DFT results

crystal & space group & case & functional & remark & result \\
\hline
Ni$_8$MoV & P4/m & - & AM05 & - & density of states within about 0.2 eV of the Fermi energy 1.180 states/eV per atom \\
CoTi$_2$ & I4/mmm & uniaxially strained by +2.4% along [110], zero transverse strain & LDA (VWN) & - & density of states within about 0.2 eV of the Fermi energy 0.996 states/eV per atom; Fermi-surface average of v$_F$ 2.544 10⁵ m/s; highest spin moment of any atom 0.000 μ_B \\
Zr$_3$SSe$_3$Te$_2$ & P3m1 & (0001) in-plane biaxial strain of -2.4% & r2SCAN+D3(BJ) & - & density of states within about 0.2 eV of the Fermi energy 0.232 states/eV per atom; elastic strain energy 12.83 meV/atom; average in-plane stress (tensile positive) -3.086 GPa \\
Al$_4$Mn$_2$Sc & I4/mmm & lattice parameters set to ScMn$_2$Ga$_4$ values & DFT-PBEsol & - & density of states within about 0.2 eV of the Fermi energy 0.531 states/eV per atom; spin polarization near E$_F$ -7.59 %; G$_{Hill}$ 79.05 GPa; VRH Young's modulus 196.6 GPa; c$_{11}$ 218.2 GPa; c$_{12}$ 128.0 GPa \\
Zn$_2$Rh$_3$Sb & P$\bar{3}$m1 & - & r2SCAN-L & - & density of states within about 0.2 eV of the Fermi energy 0.579 states/eV per atom \\
TiTa2Mo6 & P-31m & - & mBEEF & - & density of states within about 0.2 eV of the Fermi energy 0.684 states/eV per atom \\
Sn$_2$Mg$_5$SrO & Cm & - & hybrid DFT (HSE06) & - & density of states within about 0.2 eV of the Fermi energy 0.171 states/eV per atom \\
Pt$_2$Zr$_3$Si$_4$ & C2/m & - & revTPSS & - & density of states within about 0.2 eV of the Fermi energy 0.293 states/eV per atom \\
AgCu$_7$ & P$\bar{6}$m2 & - & PBEsol+SOC & - & density of states within about 0.2 eV of the Fermi energy 0.349 states/eV per atom \\
Mn4CuC2As & P-6m2 & - & hybrid DFT (HSE06) & - & density of states within about 0.2 eV of the Fermi energy 0.382 states/eV per atom; spin polarization near E$_F$ -0.56 %; highest spin moment of any atom 3.517 μ_B \\
CoAg2Cu3 & P3m1 & - & DFT (r2SCAN) & - & density of states within about 0.2 eV of the Fermi energy 0.427 states/eV per atom; highest spin moment of any atom 2.021 μ_B \\
VNb & Pmm2 & - & hybrid DFT (HSE06) & doubtful: it relaxed to a cell whose proportions differ from the given one's by over 8% & density of states within about 0.2 eV of the Fermi energy 1.095 states/eV per atom \\
Ga$_2$Pt$_4$ZrMg & Amm2 & - & DFT (r2SCAN) & - & density of states within about 0.2 eV of the Fermi energy 0.328 states/eV per atom \\
MoSnGe$_2$ & Pmc2$_1$ & - & DFT (r2SCAN) & - & density of states within about 0.2 eV of the Fermi energy 0.207 states/eV per atom \\
ZnCu$_2$CdSc$_4$ & R$\bar{3}$m & (0001) in-plane biaxial strain of +0.75% & hybrid DFT (HSE06) & - & density of states within about 0.2 eV of the Fermi energy 0.572 states/eV per atom; elastic strain energy 1.244 meV/atom; average in-plane stress (tensile positive) 1.330 GPa \\
TaZn2 & Fd-3m & - & LDA (VWN) & - & density of states within about 0.2 eV of the Fermi energy 0.405 states/eV per atom \\
TiMoMn4 & F-43m & - & v2-sregTM & doubtful: the average over energy may be far from the value at the Fermi level itself, and can even change the other way & density of states within about 0.2 eV of the Fermi energy 1.519 states/eV per atom \\
V3Fe & Pm-3n & - & AM05 & - & density of states within about 0.2 eV of the Fermi energy 0.801 states/eV per atom \\
Al$_2$Ir$_2$Co & I4/mmm & - & DFT-PBEsol & - & density of states within about 0.2 eV of the Fermi energy 0.797 states/eV per atom; spin polarization near E$_F$ -35.16 %; highest spin moment of any atom 1.961 μ_B \\
ReNb$_8$ & I4/mmm & P = 16 GPa & DFT-PBEsol & - & density of states within about 0.2 eV of the Fermi energy 0.978 states/eV per atom \\
Cr$_2$TiHf$_3$Si$_4$ & Amm2 & - & DFT (r2SCAN) & - & density of states within about 0.2 eV of the Fermi energy 0.453 states/eV per atom \\
Ag$_7$Co & Fm$\bar{3}$m & - & hybrid DFT (HSE06) & not the ground state & density of states within about 0.2 eV of the Fermi energy 0.264 states/eV per atom; spin polarization near E$_F$ 0.39 %; G$_{Hill}$ 37.35 GPa; VRH Young's modulus 98.65 GPa; c$_{11}$ 119.7 GPa; c$_{12}$ 77.74 GPa \\
VW$_2$Se$_6$ & Cm & - & optB88-vdW & - & density of states within about 0.2 eV of the Fermi energy 0.450 states/eV per atom \\
Rh$_3$Cr & Pm$\bar{3}$m & +2.4% [111] uniaxial strain & MN15-L & doubtful & density of states within about 0.2 eV of the Fermi energy 1.075 states/eV per atom; Fermi-surface average of v$_F$ 4.511 10⁵ m/s; spin polarization near E$_F$ 23.86 %; highest spin moment of any atom 3.537 μ_B \\